[DFT (PBE)] Cu₂CaO₂ in I4₁/amd, tetragonal, at 20 GPa: cell length a = 4.865 Å, c lattice constant = 9.565 Å, ρ = 5.844 g cm⁻³, mean nearest-neighbor separation = 1.914 Å, shortest Cu nearest-neighbour distance = 1.842 Å, longest Cu bond length in the first coordination shell = 1.842 Å
[PBE+D3(BJ)] ordered InSe₀.₆₂₅S₀.₃₇₅ in P3m1, trigonal: cell length a = 3.967 Å, c lattice constant = 32.67 Å, ρ = 5.257 g cm⁻³, mean nearest-neighbor separation = 2.608 Å, shortest Se nearest-neighbour distance = 2.641 Å, longest Se bond length in the first coordination shell = 2.643 Å
[GW (G0W0 from PBE)] CuAu-ordered Ga2AsP in P-4m2, +1% biaxial strain in the (001) plane: calculated smallest valence-to-conduction band gap at the same k-point = 1.147 eV [measured: GaP0.5As0.5 (alloy, F-43m): smallest direct gap 2.04 eV (polycrystal, 1e+17 carriers per cm³, 300 K, electroreflectance)]
[PBE+D3(BJ)] Zn10SSe8Te in Cm, -3% biaxial strain in the (001) plane: reciprocal of the direction-averaged inverse hole effective mass = 0.315 m_e, energy relative to the unstrained structure = 13.66 meV/atom, mean in-plane stress σ∥ (positive = tensile) = -3.242 GPa